Computed values

CaHf$_2$N$_3$ (Immm) by DFT (r2SCAN) -> DOS(E$_F$) 0.32 per eV per atom
potassium tetrachloroaurate (P2_1/c, monoclinic) by r2SCAN+rVV10 shifted to the HSE06 gap -> theoretical optical absorption onset relative to E$_g$ 0.45 eV, direct absorption onset at α = 10 μm⁻¹ 3.40 eV, linear absorption coefficient (direct transitions, 589 nm) 0.00 per μm, maximum theoretical PV efficiency for a 0.5-micrometer-thick absorber (direct absorption only) 4.6 %
Sr$_4$MnSn$_3$O$_{12}$ (Im-3m) by r2SCAN+U -> Θ$_{CW}$ -0.69 K
ordered YTe$_{0.5}$Se$_{0.125}$S$_{0.375}$ (R-3m) by r2SCAN+rVV10 -> occupied Se 4p band center relative to the Fermi level -5.45 eV, 3p-projected electron count per S site in the occupied bands 4.6, occupied S 3p band center relative to the Fermi level -5.76 eV
Cs$_2$PaI$_4$Cl$_2$ (C2/m) by r2SCAN+rVV10 shifted to the HSE06 gap -> principal index of refraction at λ = 589 nm with vibration direction 48° from c 1.79, index of refraction at 40° to the a-axis for a wavelength of 589 nm 1.86, refractive index along the b axis at 589 nm 1.88
YPt$_4$Cu (F-43m) by DFT (r2SCAN) -> intraband plasma frequency 5.08 eV, Fermi-surface rms average of v$_F$ 5.09 ×10⁵ m/s, resistivity–mean free path product (ρλ) 11.2 ×10⁻¹⁶ Ω m²
RbK2Cu3P2 (R-3m) by DFT (r2SCAN) -> nearest-neighbour Cu–P distance 2.23 Å, nearest-neighbour K–P distance 3.31 Å, nearest-neighbour Rb–K distance 3.63 Å
CsCoRe$_2$O$_8$ (C2/m) by hybrid DFT (HSE06) -> theoretical E$_g$ 0.73 eV
Ba$_2$BiIrO$_6$ (Fm-3m) by DFT (r2SCAN) -> principal EFG component V$_{zz}$ at the Ba site 0.00 ×10²¹ V/m², principal EFG component V$_{zz}$ at the Bi site 0.00 ×10²¹ V/m², principal EFG component V$_{zz}$ at the Ir site 0.00 ×10²¹ V/m², principal EFG component V$_{zz}$ at the O site 9.11 ×10²¹ V/m², η of the EFG at O 0.00, O quadrupolar coupling magnitude 5.64 MHz
Nb$_2$MoB$_6$ (P6/mmm) by DFT (r2SCAN) (remark: metallic, and in good metals electrons carry most of the heat) -> ratio of bulk to shear moduli (K/G) 1.53, speed of sound (longitudinal) 8.81 km/s, transverse sound velocity 5.21 km/s, v$_m$ 5.77 km/s, θ$_D$ 823 K, theoretical minimum κ$_L$ 2.5 W/m-K
Ag$_2$ZnO$_2$ (P4$_3$2$_1$2) by DFT (r2SCAN) -> average net Bader charge per Ag atom 0.49 e, average net Bader charge per Zn atom 1.30 e, average net Bader charge per O atom -1.14 e
BaRhAsF (P4/nmm) by DFT (r2SCAN) -> μ$_{0M}$ 0.055 T, spin polarization P at the Fermi energy 27 %
brenkite (Ca$_2$(CO$_3$)F$_2$) by DFT (r2SCAN) -> r2SCAN-calculated gap in the absence of spin-orbit effects 6.01 eV
C2H2CdClN3 (C2/c) by r2SCAN+rVV10 -> theoretical E$_g$ 4.29 eV
C11H11BrO2S (P-1) by DFT (r2SCAN) -> r2SCAN-calculated gap in the absence of spin-orbit effects 3.96 eV
Ti$_4$MoIr$_3$ (I4/mmm) by DFT (r2SCAN) -> C$_{11}$ 363 GPa, C$_{12}$ 163 GPa, C$_{13}$ 152 GPa, C$_{33}$ 419 GPa, C$_{44}$ 97.8 GPa, C$_{66}$ 39.4 GPa
Zr$_6$CoZn$_2$ (P-62m) by DFT (r2SCAN) -> shear modulus 38.6 GPa, Young's modulus 103 GPa, negative ratio of transverse to axial strain 0.33, theoretical density 6.92 g/cm³, incompressibility K 104 GPa, Ranganathan–Ostoja-Starzewski anisotropy index 0.38
KZn2PuCl8 (R-3) by r2SCAN+rVV10 -> formation enthalpy -1.89 eV/atom
Sc5Mg4Cu (P4/mmm) by DFT (r2SCAN) -> ε″ (interband, 0.5 eV) 51, ε″ (interband, 0.75 eV) 32, ε″ (interband, 1 eV) 27, ε″ (interband, 1.25 eV) 23, ε″ (interband, 1.5 eV) 19, ε″ (interband, 2 eV) 14
Ca$_3$AsP$_2$ (P-62m) by r2SCAN+rVV10 -> conduction-band density-of-states effective mass 0.93 m0, N$_C$ (300 K) 2.3e+19 cm⁻³, gap to the next-higher conduction band 0.03 eV, effective mass (holes) 0.53 m0, hole DOS effective mass 0.84 m0, hole effective density of states (Nv) at 300 K 1.9e+19 cm⁻³
Tl$_3$Er$_2$YS$_6$ (C2/m) by r2SCAN+rVV10 -> conduction-band density-of-states effective mass 2.0 m0, N$_C$ (300 K) 7.3e+19 cm⁻³, gap to the next-higher conduction band 0.21 eV, effective mass (holes) 0.36 m0, hole DOS effective mass 0.41 m0, hole effective density of states (Nv) at 300 K 6.6e+18 cm⁻³
YZr$_2$B$_6$ (P6/mmm) by DFT (r2SCAN) -> ε″ (interband, 0.5 eV) 5.8, ε″ (interband, 0.75 eV) 8.8, ε″ (interband, 1 eV) 6.9, ε″ (interband, 1.25 eV) 8.6, ε″ (interband, 1.5 eV) 12, ε″ (interband, 2 eV) 16
Nb$_3$Fe (P2$_1$/m) by DFT (r2SCAN) -> Nb-4d N(E$_F$) per eV per Nb atom 0.63, Fe-3d N(E$_F$) per eV per Fe atom 0.69
FeVO$_4$·H$_2$O (P-1) by r2SCAN+U -> principal EFG component V$_{zz}$ at the Fe site 1.41 ×10²¹ V/m², η of the EFG at Fe 0.43, principal EFG component V$_{zz}$ at the V site 0.85 ×10²¹ V/m², η of the EFG at V 0.47, V quadrupolar coupling magnitude 1.06 MHz, highest nuclear quadrupole resonance frequency of vanadium 0.223 MHz
Mg$_{12}$InGa$_6$ (R-3) by DFT (r2SCAN) -> In-5s N(E$_F$) per eV per In atom 0.066, In-5p N(E$_F$) per eV per In atom 0.44, Ga-4s N(E$_F$) per eV per Ga atom 0.11, Ga-4p N(E$_F$) per eV per Ga atom 0.48
Rh2PdCu9 (P4/mmm) by DFT (r2SCAN) -> theoretical E$_g$ 0.00 eV
Sr$_2$ZnTe$_3$ (Pnma) by r2SCAN+rVV10 shifted to the HSE06 gap -> theoretical optical absorption onset relative to E$_g$ 0.23 eV, direct absorption onset at α = 10 μm⁻¹ 2.98 eV, linear absorption coefficient (direct transitions, 589 nm) 0.00 per μm, maximum theoretical PV efficiency for a 0.5-micrometer-thick absorber (direct absorption only) 12.6 %
K$_2$TcO$_4$ (C2/m) by r2SCAN shifted to the HSE06 gap -> theoretical optical absorption onset relative to E$_g$ 0.88 eV, direct absorption onset at α = 10 μm⁻¹ 2.89 eV, linear absorption coefficient (direct transitions, 589 nm) 0.54 per μm, maximum theoretical PV efficiency for a 0.5-micrometer-thick absorber (direct absorption only) 5.0 %
La2Zr2O5S2 (I4/mmm) by r2SCAN+SOC -> split-off energy Δ$_{so}$ 0.16 eV, magnitude of the valence-band spin splitting 0.00 meV, linear-in-k valence-band spin-splitting parameter 0.00 eV Å, spin splitting Δ$_{CB}$ 0.00 meV, linear spin-splitting coefficient of the conduction band 0.00 eV Å
CsHF$_3$ (P2$_1$/c) by DFT (r2SCAN) -> formation enthalpy -1.93 eV/atom
C$_9$H$_{11}$N$_3$S$_2$ (P-1) by r2SCAN+rVV10 -> energy spacing of the two uppermost valence bands 0.01 eV
low-temperature lawsonite CaAl$_2$Si$_2$O$_7$(OH)$_2$·H$_2$O (Pna2$_1$) by r2SCAN shifted to the HSE06 gap -> static index of refraction (electronic only) 1.64, high-frequency relative permittivity 2.70, 589 nm refractive index 1.66, long-wavelength refractive-index anisotropy 0.026, birefringence at 589 nm 0.027, Abbe number 83 [lab value: CaAl2Si2O7(OH)2(H2O) (lawsonite, Cmcm): size of the birefringence 0.019 (at 589 nm)]